First-principles data

tetragonal SrLa2Ta2N6 (I4/mmm), (103)-oriented surface, top layer N, then La and N by r²SCAN → surface energy 1.18 J/m²
cubic Mn2FeGe (F-43m), (110)-oriented surface, top layer Mn2FeGe, then Mn2FeGe by r²SCAN → surface energy 1.49 J/m²
orthorhombic CaPtSi (Pnma), (001)-oriented surface, top layer Ca, then Pt by r²SCAN → surface energy 1.34 J/m²
tetragonal Pr2Ni2Cd (P4/mbm), (110)-oriented surface, top layer a half layer of Cd, then Pr by r²SCAN → surface energy 1.16 J/m²
orthorhombic LaPdAl4 (Cmcm), (010)-oriented surface, top layer a half layer of Al, then Al by r²SCAN → surface energy 1.18 J/m²
monoclinic BaCu2F8 (C2), (20-1)-oriented surface, top layer F, then F and Cu by r²SCAN → surface energy 0.26 J/m²
orthorhombic C9H11ClCuN6 (Pmn21), (100)-oriented surface, top layer H, then H, CN, 2 C, 2 H, N and CuC3N2H3Cl by r2SCAN+rVV10 → surface energy 0.36 J/m²
Ba6In5N (R-3c), (0001) surface, ending in half a plane of In over 3 Ba by r²SCAN → surface energy 0.68 J/m²
orthorhombic CaMg4Au (Pmma), (101)-oriented surface, top layer a half layer of Mg, then Ca by r²SCAN → surface energy 0.78 J/m²
ZnTiN2 (I-42d), (101) surface, ending in half a plane of N over Zn by r²SCAN → surface energy 2.37 J/m²
monoclinic C12H8Ca2O6 (P21/c), (011)-oriented surface, top layer O (out of HO), then H, H (out of HO) and O by r2SCAN+rVV10 → surface energy 0.46 J/m²
monoclinic Ba2Rh2In3 (C2/m), (20-1)-oriented surface, top layer Ba, then In by r²SCAN → surface energy 0.71 J/m²
orthorhombic Th3In5 (Cmcm), (111)-oriented surface, top layer In, then In and Th by r²SCAN → surface energy 1.04 J/m²
Ba3Nb2O2(PO4)4 (P-1), (010) surface, ending in half a plane of BaO2 over O by r²SCAN → surface energy 0.58 J/m²
tetragonal SmTe2 (P4/nmm), (100)-oriented surface, top layer SmTe2, then SmTe2 by r2SCAN+rVV10 → surface energy 0.68 J/m²
monoclinic PdAuF4 (C2/c), (010)-oriented surface, top layer a half layer of Au, then 2 F by r²SCAN → surface energy 0.35 J/m²